First-principles data

Compound & Symmetry & System & Method & Remark & Result \\
\hline
Ge at the Sn site of monolayer SnS in its puckered, phosphorene-type phase (free-standing) & - & - & dielectric-dependent range-separated hybrid r²SCAN & the defect holds the carrier little better than the perfect sheet does; an unsure charge correction; such values missed their lab check & (2+/0) level relative to the valence band maximum 0.41 eV; (2+/0) level's depth below the conduction band minimum 2.67 eV; vacuum-aligned ε(+2/0) -5.26 eV \\
polar orthorhombic (space group No. 29) ZrO2 co-substituted with Al (3.12% of cation sites) and Sc (3.12% of cation sites) plus compensating O-site vacancies (1.56% of O sites) & - & stress-free, Zr30AlScO63 SQS supercell, one configuration & r²SCAN+rVV10 & - & effective coordination number of Al 4.2; mean Al bond length 1.863 Å; effective coordination number of Zr 6.6; mean Zr bond length 2.141 Å; effective coordination number of Sc 6.5; mean Sc bond length 2.141 Å \\
reaction AlH2(dmap)* → AlH(dmap)* + H* on Al-terminated θ-CuAl2(001) & - & dmap: 1-dimethylamino-2-propoxide & optB88-vdW//rev-vdW-DF2 & the same calculation in rev-vdW-DF2 missed its lab check & intrinsic activation energy of the surface step, from the adsorbed reactant 0.67 eV; transition-state energy referenced to the vapor-phase reactant -1.62 eV \\
α-Al2O3 & R-3c & Cu on Al's site, charge -1, spin 1/2, about C1 symmetry, nucleus: Cu with 6 O at 1.92 to 2.16 Å, part of the defect and with the most spin & DD-PBE0 on HSE06 geometries & - & Voronoi atomic spin population ρ 0.816 electrons \\